formula; symmetry; theory; result
L12 Pd3Sn; Pm-3m; r2SCAN, corrected for spin-orbit coupling; formation energy from the elements -0.49 eV per atom
NaClO3; #198; rev-vdW-DF2; calculated band gap 5.52 eV